Q: What does DFT (r2SCAN) give for P-4m2 Si3Ge doped with 1.5×10²¹ cm⁻³ Sb (12.5% of the Ge sites) (ordered alloy, periodic array of neutral dopants, at the undoped r2SCAN lattice, site symmetry -42m) (remark: not checked against measurements)?
A: The average distance from Sb to its nearest neighbors is 2.565 Å, the displacement of the Sb atom from its ideal lattice site is 0.00 Å and the average nearest-neighbor distance of the replaced atom in the undoped crystal is 2.396 Å.